Simulation summary

According to HSE06, rhombohedral Ge3AsO4F3 (R3) has a median optical transition energy of 8.654 eV.
At the PBEsol level, a neutral aluminum-site vacancy (site 1 of 3) in trigonal InAl3PAs3 (P3m1) (simulation box of 32 atoms) (remark: doubtful: the moment doesn't fit the electron count, so bands are partly filled on this k-mesh) shows a M_tot per cell of 1.113 μ_B and a maximum site-projected spin moment of 0.226 μ_B.
According to r2SCAN, orthorhombic In3GaP2Sb2 (Amm2) has a ρ_calc of 5.197 g/cm³, a mean nearest-neighbor separation of 2.574 angstrom, a unit-cell parameter a of 4.307 angstrom, a cell length b of 8.684 angstrom, a cell length c of 12.29 angstrom and a mean bond length at the P site for 4-fold coordination of 2.569 angstrom.
At the r2SCAN level, monoclinic MgSnGe2O6(001) surface (C2/c) (5.4 Å thick layer) shows a conduction band minimum below the vacuum level of 2.64 eV.
According to PBEsol, monoclinic AuO (P2_1/c) has a volume of 14.5 A^3/atom.
At the PBEsol level, a copper-on-magnesium substitution in cubic perovskite rubidium magnesium trichloride (substituted fraction x = 1/7) shows a substitution energy E_sub of 4.73 eV.
At the DD-RSH-CAM level, Si substituting for Ge (site 1 of 2) in Hf3Ge3N8 (C2) (1 in 6) shows a computed largest eigenvalue gap in the neighborhood of the Fermi level of 3.276 eV and a computed HOMO-LUMO gap of 3.276 eV.
At the HSE12 level, rhombohedral Sr2SbBr(11-20) surface (R-3m) (7.1 Å thick layer) shows a computed band gap of 1.05 eV.
According to HSE06, a free-standing 2D crystal of PdV2Te6 has a density of electronic states g(E) within roughly 0.4 eV on either side of the Fermi level of 0.256 states/eV per atom.
At the SOGGA level, hexagonal Ta4AuSiC2(11-20) surface (P-6m2) (7.9 Å thick layer) shows an E_vac − E_F of 4.16 eV.
At the MGGAC level, rutile vanadium(IV) oxide shows a density of electronic states g(E) within roughly 0.4 eV on either side of the Fermi level of 0.405 states/eV per atom, a spin polarization near E_F of 99.81 % and a maximum site-projected spin moment of 1.119 μ_B.
At the PBEsol level, orthorhombic Ca4Cu3AgCo2O4S4 (C222) shows a volume of 14.1 A^3/atom.